First-principles data

## 4H-carborundum, (V_{C} + V_{C}) complex, 4H host, spin-1/2 pair with charge -1 on two quasi-cubic carbon sites, roughly C1 symmetry
r²SCAN on HSE06 geometries results
net unpaired spin on all carbon atoms combined: 0.25 electrons
net unpaired spin on all silicon atoms combined: 0.75 electrons